First-principles data

Pb3O2(TeO3) in Cmc2_1 was studied in HSE06, where its computed band gap equals 3.4 eV.
Within HSE06, pyrochlore-type tungsten(VI) oxide is found to have a computed band gap of 3.9 eV. Experimentally, WO3 (P21/c) has a band gap of 2.68 eV (bulk).
Cs2TeO3 in P321 was studied in HSE06, where its computed band gap equals 4.7 eV.
AuZn2 in Fd-3m was studied in r2SCAN, where its computed band gap equals 0.0 eV.